Simulation summary

- a shorted capacitor of polar (Pca21) Hf0.5Zr0.5O2 (111) between Ir(111) electrodes, 6 cation planes thick, ordered alloy, fcc Ir strained to fit the film, abrupt single-domain model, polarization counted from cubic fluorite, polarized from bottom to top, with one O vacancy just above cation plane 1 from the bottom (by its place in the cubic fluorite), on a site that is threefold in the bulk, one per 45 Å², neutral cell: PBEsol on r²SCAN+rVV10 geometries (remark: not checked against measurements; includes a local reversal of the film's polarization) vacancy formation energy (relative to O2 at 0 K, uncorrected) 4.11 eV